First-principles data

Q: What does r²SCAN give for Sn<sub>4</sub>AuPt<sub>3</sub>Y<sub>2</sub> in P-4m2, no. 115?
A: The plasma frequency is 5.17 eV, the rms Fermi velocity is 7.97 ×10⁵ m/s, the resistivity times mean free path is 15.0 ×10⁻¹⁶ Ω m², the lowest plasma frequency is 5.08 eV, the highest plasma frequency is 5.22 eV and the resistivity times mean free path along best axis is 14.6 ×10⁻¹⁶ Ω m².